Computed values

compound, system, theory, remark, result
gaseous La(NMe2)2(OH), name: bis(dimethylamido)(hydroxo)lanthanum, G0W0@ωB97X-D3(BJ)//ωB97X-D3(BJ), not checked against measurements, "binding energy of occupied level 19 (counted from the highest, with levels of like energy grouped) 24.9 eV; binding energy of occupied level 20 (counted from the highest, with levels of like energy grouped) 26.6 eV; binding energy of occupied level 21 (counted from the highest, with levels of like energy grouped) 26.9 eV; binding energy of occupied level 22 (counted from the highest, with levels of like energy grouped) 29.0 eV"
gaseous W(SiMe3)F5, name: pentafluoro(trimethylsilyl)tungsten, G0W0@ωB97X-D3(BJ)//ωB97X-D3(BJ), not checked against measurements, "binding energy of occupied level 19 (counted from the highest, with levels of like energy grouped) 18.0 eV; binding energy of occupied level 20 (counted from the highest, with levels of like energy grouped) 22.6 eV; binding energy of occupied level 21 (counted from the highest, with levels of like energy grouped) 23.5 eV; binding energy of occupied level 22 (counted from the highest, with levels of like energy grouped) 36.0 eV; binding energy of occupied level 23 (counted from the highest, with levels of like energy grouped) 36.9 eV"
gaseous Ru(vtms)(CO)4, name: tetracarbonyl(vinyltrimethylsilane)ruthenium, G0W0@ωB97X-D3(BJ)//ωB97X-D3(BJ), not checked against measurements, "binding energy of occupied level 19 (counted from the highest, with levels of like energy grouped) 16.6 eV; binding energy of occupied level 20 (counted from the highest, with levels of like energy grouped) 16.8 eV; binding energy of occupied level 21 (counted from the highest, with levels of like energy grouped) 18.9 eV; binding energy of occupied level 22 (counted from the highest, with levels of like energy grouped) 19.1 eV; binding energy of occupied level 23 (counted from the highest, with levels of like energy grouped) 19.5 eV; binding energy of occupied level 24 (counted from the highest, with levels of like energy grouped) 22.0 eV"
gaseous Rh(PF3)4, name: tetrakis(trifluorophosphine)rhodium, G0W0@ωB97X-D3(BJ)//ωB97X-D3(BJ), not checked against measurements, "binding energy of occupied level 19 (counted from the highest, with levels of like energy grouped) 38.5 eV; binding energy of occupied level 20 (counted from the highest, with levels of like energy grouped) 40.0 eV"